{"compound": "NbSi2", "space_group": "P6222", "system": "Cr migration by the vacancy mechanism, on Nb's site, paired with a vacancy of Nb", "method": "optB86b-vdW on r2SCAN geometries", "remark": "the same calculation in r2SCAN missed its lab check; an upper bound", "activation energy of diffusion at a fixed vacancy concentration [eV]": 4.49}
{"compound": "wurtzite gallium nitride", "space_group": "P6_3mc", "system": "lithium atom occupying a gallium lattice site complexed with an arsenic atom occupying a nitrogen lattice site, charge +1, spin 1/2, about C1 symmetry, nucleus: Ga with 3 N at 1.91 to 1.94 Å and 1 As at 2.46 Å, 2.46 Å from the atom with the most spin", "method": "PBEsol on HSE06 geometries", "remark": "a lower, rearranged state exists; the isotropic part lacks core polarization", "Fermi contact term for ⁶⁹Ga [MHz]": 50.0, "Ga-69 dipolar hyperfine constant A_dip (A∥ = A_iso + 2A_dip) [MHz]": 14.5}
{"compound": "single S atom on free-standing 1L h-BN with a 5-7-7-5 Stone–Wales defect", "system": "TS geometry for translocation, relaxed defect not the same on both sides, one termed the upper side", "method": "HSE06-D3(BJ) on r2SCAN+rVV10 geometries", "remark": "bonds of the sheet break open; new bonds form within the sheet; leaves out a step that changes one of the sheet's bonds; the atom heals the defect", "calculated gap between the highest occupied and lowest unoccupied states at Γ for a sheet supercell of 72 atoms [eV]": 4.90}
{"compound": "alpha-aluminum oxide", "space_group": "R-3c", "system": "nitrogen atom occupying an oxygen lattice site complexed with a gallium atom occupying an aluminum lattice site, charge -1, C1 symmetry, atom: the defect's N, with 3 Al and 1 Ga as neighbours", "method": "r2SCAN", "on-site force constant along the stiffest axis (all other atoms fixed) [eV/Å²]": 39.6, "middle eigenvalue of the on-site force-constant matrix with all other atoms held fixed [eV/Å²]": 31.5, "minimum principal value of the onsite force-constant tensor Φ_ii (all other atoms clamped) [eV/Å²]": 16.5}
{"compound": "N-substituted m-phase Hf0.5Zr0.5O2 (P21/c) with an anion-site N fraction of 3.12% and a compensating O-vacancy fraction of 1.56%", "system": "film constrained in plane to the (001) net of the polar phase, biaxially strained by -2%, own lowest-energy orientation, alloy modeled by one Hf16Zr16O61N2 SQS", "method": "r2SCAN+rVV10", "average QTAIM atomic charge of Hf [e]": 2.70, "average QTAIM atomic charge of Zr [e]": 2.66, "average QTAIM atomic charge of O [e]": -1.35, "average QTAIM atomic charge of N [e]": -1.73}
{"compound": "α-quartz GeO2", "space_group": "P3121", "system": "Al on Ge's site next to interstitial H, charge +1, spin 1/2, about C1 symmetry, nucleus: Ge with 4 O at 1.72 to 1.83 Å, 1.83 Å from the atom with the most spin", "method": "PBEsol on HSE06 geometries", "remark": "HSE06, which gave the structure, may spread the hole too far", "⁷³Ge NQCC (eQV_zz/h) [MHz]": -36.7, "spin density integrated over the atom's Voronoi cell [electrons]": -0.006}
{"compound": "monoclinic Al7BN8", "space_group": "Cm", "system": "bismuth atom occupying an aluminum lattice site, chemically ordered alloy, 4b site, 4 N neighbors, mean bond length 1.88 Å", "method": "HSE06", "most positive stable charge state [e]": 2}
{"compound": "zinc-blende gallium arsenide", "space_group": "F-43m", "system": "platinum atom occupying a gallium lattice site, charge state +1", "method": "r2SCAN", "remark": "rough, as its electronic state depends on the k-points; rough, as its distortion may be an artifact of one k-point", "d_Pt–As (2 nearest As) [Å]": 2.41, "d(Pt–As) for the 3rd–4th nearest As atoms [Å]": 2.43}
{"compound": "a-InGaZnO (In:Ga:Zn = 5:1:3)", "system": "O atom (bonded to 2 In and 2 Zn; 2.97 Å from the defect) at an O vacancy (charge +2; the missing O was bonded to 1 In, 1 Ga and 1 Zn; nearest metals Ga at 1.8 Å, Zn at 2.1 Å, In at 2.4 Å, Zn at 3.3 Å and In at 3.4 Å)", "method": "HSE06 on r2SCAN geometries", "remark": "such values missed their lab check; a learned potential made the glass", "¹⁷O quadrupole coupling constant (C_Q) [MHz]": 3.86}
{"compound": "reaction Ti(N(CH3)2)2Cl2* → Ti(N(CH3)2)Cl2* + N(CH3)2* on Al-terminated Al3Ti(110) precovered with 2.9 N(CH3)2 per nm²", "system": "1.4 nm² surface supercell", "method": "optB88-vdW//rev-vdW-DF2", "remark": "the same calculation in rev-vdW-DF2 missed its lab check on clean surfaces' barriers; the layer rearranges into a higher form than its reference, and a lower one may exist", "intrinsic activation energy of the surface step, from the adsorbed reactant [eV]": 1.04, "apparent activation energy relative to the gas-phase reactant [eV]": 0.21, "TS energy shift, covered minus clean surface, gas-referenced [eV]": 1.78}
{"compound": "O3(ads) → O2(ads) + O(ads) on Rh(211) at an O precoverage of 7.5 nm⁻²", "system": "1.07 nm² surface supercell", "method": "RPBE//rev-vdW-DF2", "remark": "a stray imaginary mode, so a lower structure may lie near; an adsorbed state may be short-lived; it may split as it lands; the layer rearranges into a higher form than its reference, and a lower one may exist; no saddle, as the path falls straight to the products", "energy barrier of the proposed pathway from the adsorbed reactant [eV]": 0.06}
{"compound": "(CH3)2NNH2(ads) → CH3N(CH2)NH2(ads) + H(ads) on Ru(0001) with 1.3 nm⁻² of preadsorbed 2,3-dimethylbutadiene", "system": "1.59 nm² cell, dmbd: 2,3-dimethylbutadiene", "method": "harmonic transition-state theory on r2SCAN+rVV10//rev-vdW-DF2", "remark": "the same calculation in rev-vdW-DF2 missed its lab check on clean surfaces' barriers; may be too fast, as any rise to the separated fragments isn't counted", "log10 k_fwd (s⁻¹) at 200 °C": 7.3, "log10 k_fwd (s⁻¹) at 300 °C": 8.3, "log10 k_fwd (s⁻¹) at 400 °C": 8.9}